Calculated properties

formula & space group & case & functional & remark & result \\
\hline
MnCrB & I4/mcm & random alloy & r2SCAN & - & average magnitude of the local Mn spin moment (atomic spheres) 1.89 Bohr magnetons; average magnitude of the local Cr spin moment (atomic spheres) 1.05 Bohr magnetons \\
Cr$_{0.25}$Sb$_{1.75}$S$_{3}$ & #1 & random-alloy phase & r²SCAN+rVV10 & The cell didn't keep the structure that is given, since its atoms moved up to 1.2 Å from their sites, so its values are those of a distorted form & average magnitude of the local Cr spin moment (atomic spheres) 2.73 Bohr magnetons \\
Pt$_{0.35}$Mo$_{0.65}$S$_{2}$ & #160 & random-alloy phase & r²SCAN+rVV10 & The cell didn't keep the structure that is given, since its atoms moved up to 1.4 Å from their sites, so its values are those of a distorted form & average magnitude of the local Mo spin moment (atomic spheres) 0.11 Bohr magnetons \\
Hf0.25Mn0.75B2 & P6/mmm & random alloy & r2SCAN & - & average magnitude of the local Mn spin moment (atomic spheres) 3.10 Bohr magnetons \\
LuRh$_{0.5}$Ni$_{0.5}$O$_{3}$ & #62 & random-alloy phase & r²SCAN+U & - & average magnitude of the local Rh spin moment (atomic spheres) 0.29 Bohr magnetons; average magnitude of the local Ni spin moment (atomic spheres) 1.48 Bohr magnetons \\
Mn$_{0.5}$Ti$_{0.5}$B$_{2}$ & #191 & random-alloy phase & r2SCAN & - & average magnitude of the local Mn spin moment (atomic spheres) 2.97 Bohr magnetons; average magnitude of the local Ti spin moment (atomic spheres) 0.05 Bohr magnetons \\
FePt0.25Pd0.75 & P4/mmm & random alloy & r2SCAN & - & average magnitude of the local Fe spin moment (atomic spheres) 3.28 Bohr magnetons; average magnitude of the local Pd spin moment (atomic spheres) 0.38 Bohr magnetons; average magnitude of the local Pt spin moment (atomic spheres) 0.44 Bohr magnetons \\
Nb$_{0.5}$V$_{0.5}$Pt$_{2}$ & #71 & random-alloy phase & r2SCAN & - & average magnitude of the local V spin moment (atomic spheres) 0.97 Bohr magnetons \\
Y$_{2}$Mo$_{1.25}$Ti$_{0.75}$O$_{7}$ & #88 & random-alloy phase & r²SCAN+U & - & average magnitude of the local Mo spin moment (atomic spheres) 1.12 Bohr magnetons \\
Cr$_{0.75}$Fe$_{0.25}$ & #229 & random-alloy phase & r2SCAN & One of its two starts of the spins gave no result, and may have been far lower, so its energies are only upper limits & average magnitude of the local Cr spin moment (atomic spheres) 2.26 Bohr magnetons; average magnitude of the local Fe spin moment (atomic spheres) 2.95 Bohr magnetons \\
Mn$_{5}$Si$_{2.25}$Ge$_{0.75}$ & #193 & random-alloy phase & r2SCAN & - & average magnitude of the local Mn spin moment (atomic spheres) 2.94 Bohr magnetons; average magnitude of the local Ge spin moment (atomic spheres) 0.16 Bohr magnetons; average magnitude of the local Si spin moment (atomic spheres) 0.17 Bohr magnetons \\
Nb$_{0.25}$Zr$_{0.75}$O$_{2}$ & #14 & random-alloy phase & r2SCAN & - & average magnitude of the local Nb spin moment (atomic spheres) 0.42 Bohr magnetons \\
Co$_{2}$MnGe$_{0.75}$Ga$_{0.25}$ & #225 & random-alloy phase & r2SCAN & - & average magnitude of the local Co spin moment (atomic spheres) 0.98 Bohr magnetons; average magnitude of the local Mn spin moment (atomic spheres) 3.11 Bohr magnetons; average magnitude of the local Ga spin moment (atomic spheres) 0.07 Bohr magnetons \\
YSi0.5Co0.5 & Cmcm & random alloy & r2SCAN & - & average magnitude of the local Y spin moment (atomic spheres) 0.06 Bohr magnetons; average magnitude of the local Co spin moment (atomic spheres) 1.42 Bohr magnetons \\
Pd$_{0.033}$B$_{0.967}$N & #194 & random-alloy phase & r²SCAN+rVV10 & The cell didn't keep the structure that is given, since its atoms moved up to 1.3 Å from their sites, the atoms of one kind of site moved 0.32 Å together and it was strained by 11%, so its values are those of a distorted form & average magnitude of the local Pd spin moment (atomic spheres) 0.29 Bohr magnetons \\
Ni$_{0.267}$Fe$_{0.733}$B & #63 & random-alloy phase & r2SCAN & - & average magnitude of the local Fe spin moment (atomic spheres) 1.88 Bohr magnetons \\